First-principles data

- α-cristobalite SiO₂(101) surface with 4.9 single silanol groups per nm², band of the O-H stretch of hydrogen-bonded OH bonded to Si (the lower in wavenumber of 2 such; one mode per cell) at the reacting site after the step Hf-O-H* + ZnEt2 → Hf-O-ZnEt* + C2H6 (earlier: HfCl4 binds at O-H and loses Cl as HCl, then H2O replaces the grafted group's Cl with OH, releasing HCl (three times)), 1.6 nm² supercell: DFT (PBEsol) (remark: another conformer than in r2SCAN+rVV10; the product may have lower forms) average length of the bonds undergoing the stretching vibration 1.021 Å
- Ge(100)-(2×1), with one OH and one H on each dimer, and every OH on the same side of the row, band of the Hf-N stretch of N bonded to two C and Hf (mixed with the N-C stretch of CH2 bonded to C and N; the 2nd highest in wavenumber of 3 such; one mode per cell) at the reacting site after the step O-H* + Hf(NEtMe)4 → O-Hf(NEtMe)3* + HNEtMe, 1.3 nm² cell: rev-vdW-DF2 (remark: the product may have lower forms) average length of the bonds undergoing the stretching vibration 2.060 Å
- Ru(0001), with a quarter layer of O in hcp hollows (2×2), band of the Ru-O stretch of O bonded to three Ru and Ti (the lower in wavenumber of 2 such; 2 modes per cell) at the reacting site after the step Ti(NMe2)4 → Ti(NMe2)3* + NMe2*, 1.0 nm² cell: DFT (PBEsol) (remark: the product may have lower forms) average length of the bonds undergoing the stretching vibration 2.082 Å
- hydroxylated α-Al2O3(0001), with 15.3 bridging OH per nm², band of the O-H stretch of hydrogen-bonded OH bonded to two Al (one mode per cell) at the reacting site after the step O-H* + SiH3(NSi2H6) → O-SiH3* + disilazane, 1.4 nm² cell: DFT (PBEsol) (remark: the product may have lower forms) average length of the bonds undergoing the stretching vibration 0.975 Å
- bare (111)-oriented Al, band of the antisymmetric C-H stretch of CH3 bonded to Si (the higher in wavenumber of 2 such; 2 modes per cell) at the reacting site after the step SiMe3(NMe2) → SiMe3* + NMe2*, 1.1 nm² supercell: r²SCAN+rVV10 (remark: the product may have lower forms) average length of the bonds undergoing the stretching vibration 1.092 Å, bond-projected interatomic force constant in Cartesian coordinates 30.6 eV/Å²
- amorphous Si₃N₄ slab bearing 4.3 NH₂ and 4.3 NH per square nanometer of surface, band of the Hf-N stretch of N bonded to two C and Hf (mixed with the torsion of CH3 bonded to N; one mode per cell) at the reacting site after the step N-H* + Hf(NMe2)4 → N-Hf(NMe2)3* + HNMe2, 1.2 nm² supercell: DFT (PBEsol) (remark: one small patch, and a learned potential made the glass; the product may have lower forms) average length of the bonds undergoing the stretching vibration 2.074 Å
- hydroxylated m-ZrO₂(-111) with 4.5 bridging OH/nm², band of the O-H stretch of OH bonded to two Zr (one mode per cell) at the reacting site after the step O-H* + HfCl4 → O-HfCl3* + HCl, 1.3 nm² supercell: r²SCAN+rVV10 (remark: the product may have lower forms) average length of the bonds undergoing the stretching vibration 0.968 Å, bond-projected interatomic force constant in Cartesian coordinates 47.2 eV/Å²
- Si(001)-2×1 surface without adsorbates, band of the Si-H stretch of SiH bonded to Ge and two Si (one mode per cell) at the reacting site after the step SiH3Cl(g) → SiH2Cl* + H* (at the two atoms of one dimer (bare Si and bare Ge)), 2.4 nm² supercell: DFT (PBEsol) (remark: the product may have lower forms) average length of the bonds undergoing the stretching vibration 1.507 Å
- bare (0001) surface of hexagonal La₂O₃, band of the antisymmetric C-H stretch of CH3 bonded to Si (the higher in wavenumber of 2 such; one mode per cell) at the reacting site after the step SiMe3(NMe2) → SiMe3* + NMe2*, 1.2 nm² supercell: r²SCAN+rVV10 (remark: the product may have lower forms) average length of the bonds undergoing the stretching vibration 1.092 Å, bond-projected interatomic force constant in Cartesian coordinates 30.5 eV/Å²
- bare Co(0001), band of the symmetric Co-Cl stretch of Cl bonded to three Co (mixed with the motion of the slab's own bonds; one mode per cell) at the reacting site after the step MoOCl4 → MoOCl3* + Cl*, 0.8 nm² cell: rev-vdW-DF2 (remark: the product may have lower forms) average length of the bonds undergoing the stretching vibration 2.316 Å
- AlN(10-10), with one NH2 on each top Al and one H on each top N, band of the antisymmetric N-H stretch of NH2 bonded to Hf (2 modes per cell) at the reacting site before the step N-H* + N-Hf(NH2)3* → (N)2Hf(NH2)2* + NH3 (earlier: HfCl4 binds at N-H and loses Cl as HCl, then NH3 replaces the grafted group's Cl with NH2, releasing HCl (three times)), 0.9 nm² cell: rev-vdW-DF2 average length of the bonds undergoing the stretching vibration 1.022 Å
- a-InGaZnO₄ with 6.9 surface OH sites per nm², band of the O-H stretch of hydrogen-bonded OH bonded to Ga and In (the lower in wavenumber of 2 such; one mode per cell) at the reacting site after the step O-H* + WF6 → O-WF5* + HF, 1.2 nm² supercell: rev-vdW-DF2 (remark: one small patch, and a learned potential made the glass; the product may have lower forms) average length of the bonds undergoing the stretching vibration 1.002 Å